{"compound": "amorphous Si39Ge31Te30", "method": "DFT-r2SCAN", "remark": "a learned potential made the glass", "total dielectric constant (electronic + ionic)": 19.541}
{"compound": "amorphous Ta82La18 oxide", "method": "DFT-r2SCAN", "remark": "a learned potential made the glass", "total dielectric constant (electronic + ionic)": 20.123}
{"compound": "Al–Zn–In–O glass (15 at.% Al, 14.6 at.% Zn, 13.3 at.% In and 57.1 at.% O)", "method": "DFT-r2SCAN", "remark": "a learned potential made the glass", "total dielectric constant (electronic + ionic)": 11.594}
{"compound": "amorphous Al51Zr29Hf20 oxide", "method": "DFT-r2SCAN", "remark": "a learned potential made the glass", "total dielectric constant (electronic + ionic)": 15.159}
{"compound": "Si–Y–O glass (28.2 at.% Si, 6.2 at.% Y and 65.6 at.% O)", "method": "DFT-r2SCAN", "remark": "a learned potential made the glass", "total dielectric constant (electronic + ionic)": 5.796}
{"compound": "Hf–Ti–Y–O glass (14.2 at.% Hf, 12.2 at.% Ti, 8.3 at.% Y and 65.3 at.% O)", "method": "DFT-r2SCAN", "remark": "a learned potential made the glass", "total dielectric constant (electronic + ionic)": 22.677}
{"compound": "amorphous Al54Hf32Mg14 oxide", "method": "DFT-r2SCAN", "remark": "a learned potential made the glass", "total dielectric constant (electronic + ionic)": 12.387}
{"compound": "GeSeS glass (atomic ratio Ge:Se:S = 46:19:35)", "method": "DFT-r2SCAN", "remark": "a learned potential made the glass", "total dielectric constant (electronic + ionic)": 16.120}
{"compound": "Si–Sr–Al–O glass (24.5 at.% Si, 7.3 at.% Sr, 4.8 at.% Al and 63.4 at.% O)", "method": "DFT-r2SCAN", "remark": "a learned potential made the glass", "total dielectric constant (electronic + ionic)": 6.360}
{"compound": "Si–Al–B–P–O glass (19 at.% Si, 7.7 at.% Al, 6 at.% B, 2.5 at.% P and 64.8 at.% O)", "method": "DFT-r2SCAN", "remark": "a learned potential made the glass", "total dielectric constant (electronic + ionic)": 4.145}
{"compound": "Zn–In–Mg–O glass (30 at.% Zn, 12.2 at.% In, 4.7 at.% Mg and 53.1 at.% O)", "method": "DFT-r2SCAN", "remark": "a learned potential made the glass", "total dielectric constant (electronic + ionic)": 12.681}
{"compound": "amorphous Si65H22N7C6 at 2.010 g/cm³", "method": "DFT-r2SCAN", "remark": "a learned potential made the glass", "total dielectric constant (electronic + ionic)": 12.821}